compound, space group, system, method, remark, result
C2 Sr1 Ti2, "I4/mmm, No. 139", on the lattice of SrMn2C2, HSE06, without LO-TO splitting, highest zone-center phonon frequency 689 cm⁻¹
Au4 Ti1, "I4/m, No. 87", +0.8% biaxial strain in the (110) plane, EAM (force field), -, volume 17 Å³ per atom
Cl2 Ga1 I1, "P-1, No. 2", at 1 GPa, HSE06+D3, -, longest distance from Ga to its first shell of neighbours 2.136 Å; change in volume -11.14 %
L12 Ti3Al, Pm-3m, -, r2SCAN, doubtful, mean Fermi velocity 1.781 10⁵ m/s
L10 ZnPt, -, on the lattice of MnPt, HSE12, -, calculated band gap 0.0 eV
Al1 Co2 Ge2, "P-3m1, No. 164", -1% biaxial strain in the (0001) plane, LDA, -, volume 13 Å³ per atom
Ag3 Al3 Ti2, "Pm, No. 6", -, PET-OMat-S (machine-learned potential), "doubtful: the cells may differ in a second way, such as a distortion that only some of them made, so their differences needn't come from the stated change", shear modulus (Hill average) 41.76 GPa; Young's modulus (Hill average) 110.3 GPa; highest zone-centre vibration of the computed cell 320.6 cm⁻¹
H6 Na2 Pd1, "Fm-3m, No. 225", -, r2SCAN, -, mean electron effective mass 0.43 electron masses
Ca1 Cd2 Pd1 Pt1, "Cmcm, No. 63", -, HSEsol, -, calculated band gap 0.0 eV
In1 Pt2 Ti1, "P4/mmm, No. 123", on the lattice of ScPt2In, PBEsol, -, mean distance to the nearest neighbour 2.766 Å; mean distance from the Ti site to its 10 nearest neighbours 2.808 Å
Pd4InGaAl4, C2/m, at 3 GPa, r2SCAN, -, density of states within about 0.2 eV of the Fermi level 0.234 states/eV per atom
As2 O2 Se2 Sr2 Te1, "C2/m, No. 12", -, PBEsol, -, volume 23 Å³ per atom
Al3 Pt1 Rh1 Ru1, "Amm2, No. 38", -3% biaxial strain in the (001) plane, PBEsol, -, volume 13 Å³ per atom
C1 N1 V1 Zr2, "C2, No. 5", -, r2SCAN-L, doubtful: it includes the strain energy of another functional's geometry, formation energy -1.0 eV per atom
Cu2 Li1 N2, "I4/mmm, No. 139", -, PET-OMat-S (machine-learned potential), without LO-TO splitting, highest zone-center phonon frequency 893 cm⁻¹
Na1 Se2 Ti1, "I-4m2, No. 119", -, MACE-MPA-0 (machine-learned potential), -, lowest optical phonon at the zone centre (negative if imaginary) 54.55 cm⁻¹